Simulation summary

crystal & space group & method & result & experiment \\
\hline
MnNi3Zn2 & P4/mmm & r²SCAN+SOC & MAE per unit volume -0.32 MJ/m³; magnetic anisotropy energy (MAE) -0.047 meV per magnetic atom & - \\
Ni6SbSe2 & I4mm & r²SCAN+SOC & MAE per unit volume -0.028 MJ/m³; magnetic anisotropy energy (MAE) -0.011 meV per magnetic atom & - \\
H3MnRb & P63/mmc & r²SCAN+SOC & MAE per unit volume -0.080 MJ/m³; magnetic anisotropy energy (MAE) -0.041 meV per magnetic atom & - \\
CoIn2Mg & Imm2 & r²SCAN+SOC & MAE per unit volume 0.24 MJ/m³; magnetic anisotropy energy (MAE) 0.12 meV per magnetic atom & - \\
Co3Mn2Zn3 & Pmmm & r²SCAN+SOC & MAE per unit volume 0.35 MJ/m³; magnetic anisotropy energy (MAE) 0.044 meV per magnetic atom; anisotropy field 0.65 T; magnetic hardness parameter √(K/(μ₀M_s²)) 0.49; BH_max limit 367 kJ/m³ & - \\
CaMn4S8 & R-3m & r²SCAN+SOC & MAE per unit volume 0.031 MJ/m³; magnetic anisotropy energy (MAE) 0.013 meV per magnetic atom & - \\
Al2CuFe2 & R-3m & r²SCAN+SOC & MAE per unit volume -0.012 MJ/m³; magnetic anisotropy energy (MAE) -0.0024 meV per magnetic atom & - \\
CrFe2Ni & Cmm2 & r²SCAN+SOC & MAE per unit volume 0.29 MJ/m³; magnetic anisotropy energy (MAE) 0.040 meV per magnetic atom; anisotropy field 0.53 T; magnetic hardness parameter √(K/(μ₀M_s²)) 0.44; BH_max limit 351 kJ/m³ & - \\
CuFe2Pd5 & I4/mmm & r²SCAN+SOC & MAE per unit volume -0.55 MJ/m³; magnetic anisotropy energy (MAE) -0.19 meV per magnetic atom & - \\
NiIr5 & Cmmm & r²SCAN+SOC & MAE per unit volume 0.078 MJ/m³; magnetic anisotropy energy (MAE) 0.040 meV per magnetic atom & - \\
FeMn & Pmmn & r²SCAN+SOC & MAE per unit volume 0.053 MJ/m³; magnetic anisotropy energy (MAE) 0.0042 meV per magnetic atom & - \\
Al3Co2V & P4/mmm & r²SCAN+SOC & MAE per unit volume 0.34 MJ/m³; magnetic anisotropy energy (MAE) 0.053 meV per magnetic atom & - \\
W4Cr9 & R-3m & r²SCAN+SOC & MAE per unit volume -2.83 MJ/m³; magnetic anisotropy energy (MAE) -1.5 meV per magnetic atom & - \\
hcp Ni & P63/mmc & r²SCAN+SOC & MAE per unit volume -2.51 MJ/m³; magnetic anisotropy energy (MAE) -0.17 meV per magnetic atom & Ni (phase not stated): magnetic anisotropy constant -0.005 MJ/m³ (single crystal, 298 K, cubic K1) \\
Co2Pd3 & R-3m & r²SCAN+SOC & MAE per unit volume 0.14 MJ/m³; magnetic anisotropy energy (MAE) 0.029 meV per magnetic atom & - \\
Fr3VCl6·4H2O & Immm & r²SCAN+SOC & MAE per unit volume 0.0004 MJ/m³; magnetic anisotropy energy (MAE) 0.0011 meV per magnetic atom & - \\
Fe3Al2Si & P-3m1 & r²SCAN+SOC & MAE per unit volume 1.19 MJ/m³; magnetic anisotropy energy (MAE) 0.17 meV per magnetic atom & - \\
Ga3Mn4V & P4/mmm & r²SCAN+SOC & MAE per unit volume -0.12 MJ/m³; magnetic anisotropy energy (MAE) -0.017 meV per magnetic atom & - \\
Hf4In3V & P4/mmm & r²SCAN+SOC & MAE per unit volume 1.70 MJ/m³; magnetic anisotropy energy (MAE) 1.8 meV per magnetic atom & - \\
FePt12V3 & P4/mmm & r²SCAN+SOC & MAE per unit volume 1.03 MJ/m³; magnetic anisotropy energy (MAE) 0.38 meV per magnetic atom; anisotropy field 5.8 T; magnetic hardness parameter √(K/(μ₀M_s²)) 2.53; BH_max limit 40 kJ/m³ & - \\
V5Co8 & R-3m & r²SCAN+SOC & MAE per unit volume -0.46 MJ/m³; magnetic anisotropy energy (MAE) -0.034 meV per magnetic atom & - \\
Fe5Co3 & Imm2 & r²SCAN+SOC & MAE per unit volume 0.10 MJ/m³; magnetic anisotropy energy (MAE) 0.0072 meV per magnetic atom; BH_max limit 194 kJ/m³ & - \\
TiPdAs & P-62m & r²SCAN+SOC & MAE per unit volume -0.040 MJ/m³; magnetic anisotropy energy (MAE) -0.012 meV per magnetic atom & - \\
AuCo2Ti & P4/mmm & r²SCAN+SOC & MAE per unit volume -1.84 MJ/m³; magnetic anisotropy energy (MAE) -0.20 meV per magnetic atom & - \\